Within DFT-r2SCAN, Th3PdAl5 [P-62m] is found to have a density of 7.77 g/cm³, an energy above competing phases of 51 meV/atom, a cohesive energy of 4.99 eV/atom and a states at Fermi level of 0.51 per eV per atom. demicheleite-(I) (BiSI) was studied in r2SCAN with spin-orbit coupling, where its spin splitting at the valence edge in r2SCAN equals 0.000 meV, its Rashba coefficient of the valence edge in r2SCAN equals 0.00 eV Å, its spin splitting at the conduction edge in r2SCAN equals 0.000 meV, its Rashba coefficient of the conduction edge in r2SCAN equals 0.00 eV Å and its valley splitting of the valence edge in r2SCAN equals 0.000 meV. SiCH2Br2 [Ima2] was studied in r2SCAN+rVV10, where its energy above competing phases equals 13 meV/atom. Within r2SCAN+rVV10, MoPb12S2 [P-3m1] is found to have a formation energy of -0.1 eV/atom. Li5Pt4Bi4 [P-43m] was studied in r2SCAN+rVV10, for the best-conducting or the mean polarisation (remark: above a zero of ε1 at 2.63 eV that is too damped to count), where its energy of the lowest plasmon for the best-conducting or the mean polarisation equals 14.13 eV. KLaTe2 [R-3m] was studied in DFT-HSE06, where its calculated least direct gap equals 2.81 eV. Within DFT-PBEsol, Na20Sr6P3 [P-3] is found to have a density of 1.63 g/cm³ and a states at Fermi level of 0.43 per eV per atom. Na4SrAs2 [R-3m] (start: r²SCAN) was studied in derived from G0W0@r2SCAN, where its calculated mismatch between the G0W0 gap and 1.7 eV equals 0.13 eV.